Computed values

With HSE06, we obtain for Ag1 C2 Na1 (P4/mmm) a calculated widest gap near the Fermi level of 1.923 eV and a calculated gap between filled and empty levels of 1.923 eV.
Calculations on Mg2Sc3GaO8 (Cm) with r2SCAN+D3(BJ) yield a calculated widest gap near the Fermi level of 4.168 eV and a calculated gap between filled and empty levels of 4.168 eV.